Simulation summary

tetragonal BaMn2Ge2(101) slab (space group #139), Ge termination above Mn
functional: r2SCAN
work function φ: 4.47 eV

monoclinic ordered Hf0.5Zr0.5O2 (space group #7), Si(Hf)-Al(Zr), ordered alloy phase
functional: r2SCAN
remark: some electrons of Al_Zr–Si_Hf(-2) may be the host's own
binding energy Eb (positive = bound) for Al(Zr)′ + Si(Hf)′ → (Al(Zr)-Si(Hf))′′: 0.24 eV

Gd0.125Y0.875TaO4 (space group C2/c), random alloy
functional: r2SCAN
formation energy from the elements: -3.55 eV/atom

pseudowollastonite (CaSiO3) (space group #15), Li(Ca), atomic position 4e: 0, 0.66, 0.25
functional: r²SCAN with HSE06 band edges
remark: further charges may be stable
zero-phonon line for electron capture in charge state 0: 4.76 eV
relaxation energy E_rel (electron capture, initial charge 0): 1.68 eV
mean phonon energy ħω for electron capture at q = 0: 73 meV
classical electron capture barrier for charge state 0: 1.40 eV
emission peak energy for radiative electron capture in charge state 0: 3.08 eV
emission FWHM at 300 K for electron capture in charge state 0: 0.87 eV

4H-SiC, C(i)
functional: HSE06
zero-phonon line for electron capture in charge state +1: 1.61 eV
relaxation energy E_rel (electron capture, initial charge +1): 0.49 eV
mean phonon energy ħω for electron capture at q = +1: 112 meV
HR factor S, lower limit (e⁻ capture, charge state +1): 4.4
classical electron capture barrier for charge state +1: 0.63 eV
emission peak energy for radiative electron capture in charge state +1: 1.12 eV

trigonal BaPtAsO6(10-10) slab (space group #149), a half layer of BaO2 termination above Pt and, on the other side, a half layer of BaO2 termination above As
functional: r2SCAN
mean surface excess energy per unit area: 1.01 J/m2
mean direction-averaged surface stress (tensile positive): -0.1 N/m

α-ZrI2, Te(I), atomic position 2e: 0.95, 0.25, 0.65
functional: r²SCAN+rVV10 with HSE06 band edges
FWHM at 300 K of the luminescence from hole capture by a centre of charge -1: 0.17 eV

monoclinic S2I2O11 (space group #14), O(i)
functional: r²SCAN+rVV10 with HSE06 band edges
unpaired electron count at charge +3: 1
unpaired electron count at charge +2: 2
unpaired electron count at charge +1: 1
unpaired electron count at charge 0: 0.00
unpaired electron count at charge -1: 1
unpaired electron count at charge -2: 0.00

monoclinic ZrO2 (space group #14), Ti(Zr)-Mg(Zr)
functional: HSE06
remark: the host may rearrange around Mg_Zr–Ti_Zr(+2); shallow levels aren't counted
highest charge state in which the defect is stable: 2 e

BaGeSiS4 (space group P21/m), S vacancy, site 4f at 0.29 0.5 0.59, in the growth that favours it most
functional: r²SCAN+rVV10 with HSE06 band edges
remark: further charges may be stable
formation energy (charge +2, Fermi level at VBM): -0.81 eV
formation energy (charge +1, Fermi level at VBM): 1.05 eV
formation energy (charge 0, Fermi level at VBM): 1.72 eV
formation energy (charge -1, Fermi level at VBM): 4.55 eV
formation energy (charge -2, Fermi level at VBM): 7.75 eV

scheelite YNbO4, H(i)
functional: DD-RSH-CAM
E(+/0) - E_VBM: 4.81 eV
donor ionization energy (+/0): 1.82 eV
acceptor ionization energy (0/−): 5.10 eV
E_CBM - E(0/−): 1.53 eV

tetragonal LaCuOS(101) slab (space group #129), S termination above CuO
functional: r2SCAN
specific surface energy: 0.78 J/m2

antifluorite K2PtCl6 (space group Fm-3m), F on Cl's site, in equilibrium with the phases into which the crystal would decompose
functional: r²SCAN+rVV10 with HSE06 band edges
formation energy (charge 0, Fermi level at VBM): 0.24 eV

rhombohedral Sc6WO12 (space group #148), Vac(Sc), growth conditions giving the lowest defect formation energy
functional: r²SCAN with HSE06 band edges
formation energy for EF in the middle of the band gap: 3.04 eV

monoclinic RuSi(20-1) slab (space group #12), Si termination above Ru
functional: r2SCAN
mean in-plane tensile surface stress: 0.8 N/m

β-Cu2P2O7 (space group C2/m), (001) surface, ending in half a plane of Cu over 2 O
functional: r2SCAN
local moment on the copper atoms nearest the surface: 0.62 μ_B

GaVO4 (space group Cmcm), interstitial V
functional: r²SCAN with HSE06 band edges
emission FWHM at 300 K for electron capture in charge state +5: 0.53 eV

monoclinic V12O29 (space group #12)
functional: r2SCAN
μ0M: 0.047 T
spin polarization at the Fermi level: 93 %

orthorhombic KBi2CuS4 (space group #36), Sn(Bi), Wyckoff position 4a (0, 0.35, 0.21)
functional: HSE06
E(+/−) - E_VBM: 0.64 eV
E_CBM - E(+/−): 0.86 eV

orthorhombic Tm2ZnS4(100) slab (space group #62), Tm termination above 2 S, from the bulk band edges
functional: HSE06
remark: 4f levels left out
electron affinity χ: 3.84 eV

orthorhombic Ba2MgAs2 (space group #36), O(As), Wyckoff position 4a (0, 0.17, 0.71)
functional: r²SCAN+rVV10 with HSE06 band edges
unpaired electron count at charge +1: 0.00
unpaired electron count at charge 0: 1

orthorhombic YPtGe(100) slab (space group #62), a half layer of Y termination above Ge
functional: r2SCAN
outward displacement of the outermost Y atoms relative to the slab centre: -0.21 Å

rhombohedral KMo6S8(01-12) slab (space group #148), a half layer of S termination above Mo
functional: r2SCAN
specific surface energy: 0.44 J/m2

cubic Ge (space group #227), Li(i) diffusion, diamond-cubic, 1+ charge state
functional: HSE06
3D migration barrier: 0.47 eV

monoclinic BaTeO3 (space group #11), self-trapped hole polaron
functional: r2SCAN
energy gain upon self-trapping: 0.49 eV
energy level above the valence band maximum: 1.56 eV
lattice deformation energy: 1.07 eV

orthorhombic Ca2IrO4(201) slab (space group #65), O termination above Ca2IrO2
functional: r2SCAN
mean in-plane tensile surface stress: 1.0 N/m

hexagonal Y5Tl3(10-10) slab (space group #193), Y termination above Y and Tl and, on the other side, YTl termination above Y
functional: r2SCAN
mean surface excess energy per unit area: 1.09 J/m2
mean direction-averaged surface stress (tensile positive): 0.5 N/m

monoclinic NaPr2OsO6(010) slab (space group #14), O termination above O
functional: r2SCAN
specific surface energy: 1.40 J/m2

monoclinic Ag3BiSe4(100) slab (space group #12), Se termination above 2 Ag and, on the other side, AgBiSe2 termination above Se
functional: r2SCAN
mean surface excess energy per unit area: 0.39 J/m2
mean direction-averaged surface stress (tensile positive): 1.3 N/m

monoclinic Cs2Na3TlO4(100) slab (space group #14), Na termination above Na and 2 Cs
functional: r2SCAN
specific surface energy: 0.31 J/m2

triclinic Ca4TiN4 (space group #2), Vac(Ca), crystallographic site 2i, (x, y, z) = (0.26, 0.77, 0.52)
functional: r²SCAN with HSE06 band edges
E(−/2−) - E_VBM: 0.71 eV
E_CBM - E(−/2−): 1.77 eV

β-germanium nitride, Ce incorporated on the Ge sublattice
functional: r²SCAN with HSE06 band edges
E(+/0) - E_VBM: 0.55 eV
donor ionization energy (+/0): 3.16 eV
acceptor ionization energy (0/−): 3.27 eV
E_CBM - E(0/−): 0.43 eV